Simulation summary

Task: estimate the RPBE on r²SCAN geometries result for substitutional silver on an ruthenium site in a-Ru50Zr50 (mean over sites) (remark: the same calculation in r2SCAN missed its lab check; a learned potential made the glass; sites were chosen for an easy hop of the host's atom).
Answer: vacancy-assisted diffusion activation energy measured from the Ru self-diffusion value (difference of migration barriers, less the binding to the vacancy) -0.34 eV